DFT results

r2SCAN+rVV10 gives Fddd TiSi2(111) on P42/mnm MgF2(100) (remark: this method failed a lab check: work of separation) an ideal work of separation of 0.26 J/m². r2SCAN+rVV10 gives Pd(001)/C(111) (diamond structure) (remark: this method failed its lab check) an ideal work of separation of 2.22 J/m², a work of adhesion (capped at twice the metal surface energy) of 2.22 J/m² and a wetting angle θ of 87 °. Experimentally, Pd on C (graphite) has a work of adhesion of 2.5 J/m² (1833 K, liquid metal, contact angle). r2SCAN+rVV10 predicts that Fddd TiSi2(001) on R-3c FeBO3(0001) (remark: this method failed a lab check: work of separation) has an ideal work of separation of 1.79 J/m². r2SCAN+rVV10 predicts that TiPtGe(110) deposited on Ag3PO4(110) has an ideal work of separation of 2.47 J/m², a minimum interfacial distance of 1.87 Å and an interface dipole of -0.40 eV. r2SCAN+rVV10 gives P4132 Nb3Al2C(110) on Pm-3m Ca3SnO(110) (remark: this method failed a lab check: work of separation) an ideal work of separation of 1.68 J/m². r2SCAN+rVV10 predicts that TiAl(101)/CaTiO3(001) (orthorhombic perovskite type) (remark: this method failed a lab check: a work of adhesion's change between two substrates) has an ideal work of separation of 1.91 J/m², a work of adhesion (capped at twice the metal surface energy) of 1.91 J/m² and a wetting angle θ of 94 °. r2SCAN+rVV10 predicts that Si(100) deposited on GaSb(100) has an ideal work of separation of 1.61 J/m², a minimum interfacial distance of 2.38 Å and an interface dipole of 0.53 eV. r2SCAN+rVV10 predicts that Au(100) deposited on ScRh3(100) has an ideal work of separation of 3.67 J/m², a minimum interfacial distance of 2.73 Å and a ΔΦ (Au relative to ScRh3) of 0.67 eV. r2SCAN+rVV10 gives TiAl(101) deposited on La2Hf2O7(110) (remark: this method failed a lab check: work of separation) an ideal work of separation of 1.03 J/m². r2SCAN+rVV10 gives Pm-3m LuPd(110) on P-3m1 Sb2Te(0001) an ideal work of separation of 1.39 J/m², a minimum interfacial distance of 2.56 Å and a ΔΦ (LuPd relative to Sb2Te) of -0.85 eV. r2SCAN+rVV10 gives P6422 TaSi2(10-10) on I4/mmm Sr3Ti2O7(001) (remark: this method failed a lab check: work of separation) an ideal work of separation of 1.78 J/m². r2SCAN+rVV10 gives Ac(100) deposited on Zr2Si(001) an ideal work of separation of 2.00 J/m², a minimum interfacial distance of 3.02 Å and a ΔΦ (Ac relative to Zr2Si) of -2.29 eV. r2SCAN+rVV10 gives tetragonal MoO2(100) deposited on BaO2(110) (remark: this method failed a lab check: work of separation) an ideal work of separation of 0.59 J/m². r2SCAN+rVV10 gives I41/amd Sn(100) on Imma Zn2SnO4(001) [spinel (100)] (remark: this method failed a lab check: work of separation) an ideal work of separation of 1.00 J/m². r2SCAN+rVV10 predicts that Rh(111)/Al-terminated Ti3AlC2(0001) (312 MAX type) (remark: this method failed its lab check) has an ideal work of separation of 4.84 J/m², a work of adhesion (capped at twice the metal surface energy) of 4.84 J/m² and a wetting angle θ of 36 °. r2SCAN+rVV10 gives NdTe(100) deposited on TiC(100) an ideal work of separation of 1.18 J/m², a minimum interfacial distance of 2.50 Å and a ΔΦ (NdTe relative to TiC) of -1.10 eV. r2SCAN+rVV10 gives TaSi2(10-10) deposited on Ti5Si4(101) an ideal work of separation of 3.64 J/m², a minimum interfacial distance of 2.36 Å and a ΔΦ (TaSi2 relative to Ti5Si4) of -0.64 eV. r2SCAN+rVV10 predicts that LaN(100) deposited on NaI(110) has an ideal work of separation of 0.38 J/m², a minimum interfacial distance of 2.73 Å and an interface dipole of -0.57 eV. r2SCAN+rVV10 predicts that SmRh(111) deposited on WS2(0001) (remark: this method failed a lab check: work of separation) has an ideal work of separation of 1.19 J/m². r2SCAN+rVV10 predicts that AgInTe2(110) deposited on ZnSnSb2(110) has a work of separation W_sep of 1.01 J/m², a minimum distance across the interface of 2.68 Å and an interface dipole of 0.08 eV. r2SCAN+rVV10 gives Rh(110) deposited on TbPO4(100) (remark: this method failed a lab check: work of separation) an ideal work of separation of 1.01 J/m². r2SCAN+rVV10 predicts that CdSiAs2(110) deposited on CaCd2P2(10-11) has an ideal work of separation of 0.52 J/m², a minimum interfacial distance of 2.30 Å and an interface dipole of 0.86 eV. r2SCAN+rVV10 gives As(0001) deposited on Ca2Sn(101) (remark: this method failed a lab check: work of separation) an ideal work of separation of 0.95 J/m². r2SCAN+rVV10 gives PtAl(100) deposited on HoHg(100) an ideal work of separation of 3.13 J/m², a minimum interfacial distance of 2.66 Å and a ΔΦ (PtAl relative to HoHg) of 1.18 eV. r2SCAN+rVV10 gives Fm-3m HfN(100) on P-3m1 CaMg2N2(0001) (remark: this method failed a lab check: work of separation) an ideal work of separation of 1.34 J/m². r2SCAN+rVV10 predicts that NbIr(110) deposited on CaGa2As2(10-14) (remark: this method failed a lab check: work of separation) has an ideal work of separation of 2.45 J/m². r2SCAN+rVV10 gives ZrCl2(0001) deposited on Te2SO7(110) an ideal work of separation of 0.19 J/m², a minimum interfacial distance of 3.01 Å and an interface dipole of -0.27 eV. r2SCAN+rVV10 predicts that Ta2B(001) deposited on MnPt(001) has an ideal work of separation of 3.99 J/m², a minimum interfacial distance of 2.70 Å and a ΔΦ (Ta2B relative to MnPt) of 0.63 eV. r2SCAN+rVV10 predicts that cubic ZnS(110) deposited on cubic LaAlO3(110) has an ideal work of separation of 1.37 J/m², a minimum interfacial distance of 2.00 Å and an interface dipole of 1.45 eV. r2SCAN+rVV10 predicts that Pnnm PtGe2(010) on R3m InGaZnO4(11-20) (remark: this method failed a lab check: work of separation) has an ideal work of separation of 1.52 J/m². r2SCAN+rVV10 predicts that CoAl(110)/IrSi(011) (MnP type) (remark: this method failed its lab check) has an ideal work of separation of 3.41 J/m², a work of adhesion (capped at twice the metal surface energy) of 3.41 J/m² and a wetting angle θ of 74 °. r2SCAN+rVV10 predicts that monoclinic MoO2(010) deposited on Ru(0001) has an ideal work of separation of 2.53 J/m², a minimum interfacial distance of 1.99 Å and a ΔΦ (MoO2 relative to Ru) of 1.07 eV.